DFT results

According to DFT (PBEsol), AgCsS3 (C2/c) has a formation energy of -0.48 eV/atom.

According to optB86b-vdW, GaHf6Sb2 (P-62m) (remark: doubtful: it includes the strain energy of another functional's geometry) has a formation energy of -0.50 eV/atom.

According to r2SCAN meta-GGA, Ag2RhZr (I4/mmm) has a formation energy of -0.36 eV/atom.

At the BLYP level, TlK2Br3 (Immm) (remark: doubtful: it includes the strain energy of another functional's geometry) shows a formation energy of -1.60 eV/atom.

According to HSE06 hybrid DFT, SnPdLa (Pnma) (remark: doubtful: it includes the strain energy of another functional's geometry) has a formation energy of -1.08 eV/atom.

At the SCAN level, HfTiZr4Ga4 (P4/m) (remark: doubtful: it includes the strain energy of another functional's geometry) shows a formation energy of -0.65 eV/atom.

At the SevenNet-l3i5 (machine-learned potential) level, InIrO4 (P2/c) shows a formation energy of -0.99 eV/atom.

According to BEEF-vdW, an atomically thin sheet of LuH2Br (R-3m) (layer number N = 1) has a formation energy of -1.02 eV/atom.

At the SevenNet-0 (machine-learned potential) level, GaAu5CaGe (Imm2) shows a formation energy of -0.38 eV/atom.

According to PET-OMAD-S (machine-learned potential), Ti5WRu4 (P4/mmm) has a formation energy of -0.59 eV/atom.

According to MACE-MPA-0 (machine-learned potential), CaAg2Ga (R-3m) has a formation energy of -0.26 eV/atom.

At the MS-B86bl level, MnNiP (P4/nmm) (remark: doubtful: it includes the strain energy of another functional's geometry) shows a formation energy of -0.49 eV/atom.

At the HSE06 hybrid DFT level, HfPbO3 (Ima2) shows a formation energy of -2.61 eV/atom.

According to optPBE-vdW, RuNiSi (P3m1) (remark: doubtful: it includes the strain energy of another functional's geometry) has a formation energy of -0.33 eV/atom.

At the r2SCAN meta-GGA level, MgCa3O4 (Cmmm) shows a formation energy of -3.10 eV/atom.

At the DFT (PBEsol) level, V4TiTaHf2Ge4 (Amm2) shows a formation energy of -0.60 eV/atom.